DFT results

* Ti6Cu8Be15 (Fm-3m): DFT-r2SCAN CIELAB a* − b* 0.00
* Li₆Co₇Al₁₆ (Fm-3m): DFT-r2SCAN CIELAB a* − b* 13
* KPtB (Cmce): DFT-r2SCAN CIELAB a* − b* -15
* Zr₂PTe₂ (R-3m): DFT-r2SCAN CIELAB a* − b* -5
* Mo₃Sb₄Te₂S₆ (P-6m2), wavelength: 633, thickness: 10: DFT-PBEsol CIELAB a* − b* 0.00
* Sr₂CoScPO₃ (P4/nmm): DFT-r2SCAN CIELAB a* − b* -5